Simulation summary

crystal	space group	case	method	remark	result
YbZnSn	P63mc	(10-10) surface, slab thickness = 4.0 Å	HSE06	doubtful: it includes the strain energy of another functional's geometry	surface energy γ 0.97 J m-2
CaCr2Se4	P2/m	vanadium substitutional on Cr (site 2 of 2), 1 in every 8 substituted	PBE0	-	M_tot per cell 23 μB; largest atomic spin magnetic moment 3.169 μB
ZrSnS3Se	Pmn21	sheet, 1 ML	rVV10	doubtful	electron affinity χ 6.32 eV
Co3Pt3Ni2	Immm	(010) surface, slab thickness = 9.3 Å	PBEsol	-	magnetic moment 1.05 Bohr magnetons per atom
Sc3SiSe2	Immm	-	MVS	-	mean density of states in a window of roughly ±0.4 eV centred on E_F 0.323 states/eV per atom
GeSbTe3	R-3	sheet, 2 layers	HSE06+D3	-	calculated energy band gap 0.89 eV
2H delafossite CuAlO2	-	Fe substitutional on Cu, 1 in every 8 substituted	vdW-DF-cx+U+SOC	doubtful	calculated max. energy gap near E_F 0.746 eV
Ta2NbRh2Co7	P4mm	neutral Ta-on-Nb antisite, 48-atom cell	r2SCAN	-	mean radial shift ⟨Δr⟩ of the defect's first neighbours (negative if inward) -0.001 Å; maximum displacement of a host atom from its unrelaxed position 0.002 Å
Cu2ZnGeSe4	Fmm2	-	AK13	-	E_onset (α = 10 μm⁻¹) 1.325 eV; reflectance at 589 nm 22.34 %; index of refraction n for 589 nm light 2.593; k at 589 nm 0.669; index of refraction n for 193 nm light 2.196; k at 193 nm 1.580
InAl5As6	R3	neutral As vacancy (site 3 of 4), 24-atom cell	r2SCAN	-	mean radial shift ⟨Δr⟩ of the defect's first neighbours (negative if inward) -0.207 Å; maximum displacement of a host atom from its unrelaxed position 0.269 Å
La2PdSi3	Fmmm	neutral La vacancy (next to 4 Pd and 8 Si), 24-atom cell, from the pure elements	r2SCAN	-	ΔE_f 4.16 eV
ordered Cd0.75Zn0.25S0.75Te0.25	P3m1	(11-20) surface, slab thickness = 8.3 Å	HISS	-	E_vac − E_VBM 6.33 eV
AgCu3Al6	P3m1	-	r2SCAN	-	unit-cell edge length a 4.162 Å; length of lattice vector c 10.21 Å
HfZrTa4	F-43m	neutral Hf-on-Ta antisite, 24-atom cell, from the pure elements	TPSS	doubtful: it includes the strain energy of another functional's geometry	ΔE_f 0.53 eV
XA-type Fe2CoSi	-	(110) surface, slab thickness = 7.8 Å	optB88-vdW	-	vacuum work function 4.83 eV
Co4Pd3Ni3	P3m1	-	r2SCAN	-	unit-cell edge length a 2.601 Å; length of lattice vector c 20.77 Å
CeOsSi3	I4mm	-	mBEEF	-	mean density of states in a window of roughly ±0.2 eV centred on E_F 0.681 states/eV per atom
ScB4	P4/mbm	(100) surface, 6.9 Å film	PBEsol	-	mean density of states in a window of roughly ±0.2 eV centred on E_F 0.175 states/eV per atom
WNiP	P31m	-	WC	-	mean density of states in a window of roughly ±0.4 eV centred on E_F 0.589 states/eV per atom
Ag9Zn2Ga	P4/mmm	In substitutional on Zn, 1 in every 4 substituted	PBEsol	-	mean density of states in a window of roughly ±0.4 eV centred on E_F 0.298 states/eV per atom
InSbS	C2/m	-	PET-OMat-S+D3(BJ) (machine-learned potential)	without LO-TO splitting	highest optical phonon frequency at Γ 269 cm⁻¹
TlFeS2	C2/m	(100) surface, slab thickness = 5.0 Å	PBEsol	-	vacuum work function 4.07 eV
NaLiMgZrSe4	P2/m	-	WC	doubtful: it includes the strain energy of another functional's geometry	excess enthalpy over a mechanical mixture of P2/m Na2MgZrSe4 and P2/m Li2MgZrSe4 19.05 meV per atom
Ag2HgGeS3Se	Cm	In substitutional on Hg, 1 in every 4 substituted	PBEsol	doubtful	ΔE_sub -0.37 eV